Calculated properties

According to DFT-r2SCAN, the (11-1) surface of Fe3Pt7 (C2/m) (remark: on (11−1), S next to Fe, H to Pt, at a higher saddle than the lowest, with the bond at 1.71 Å) has a transition-state energy for splitting H2S in r2SCAN of -0.495 eV. According to DFT-r2SCAN, the (510) surface of Mn3Pd7 (C2/m) (remark: on (510), S next to Mn, H to Pd, at a higher saddle than the lowest, with the bond at 1.50 Å) has a transition-state energy for splitting H2S in r2SCAN of -0.459 eV.